Task: estimate the rigid-ion Morse (force field) result for α-lithium aluminate (ε$_{biax}$ = -2.4% in the (0001) plane).
Answer: ΔE vs. the undeformed cell 15.91 meV atom⁻¹ and mean in-plane stress (negative in compression) -13.93 GPa

Task: estimate the DFT-PBE result for rock-salt PbTe [Fm-3m] (+1% uniaxial strain along [001]).
Answer: ΔE vs. the undeformed cell 1.081 meV atom⁻¹ and uniaxial tensile stress (negative in compression) 0.967 GPa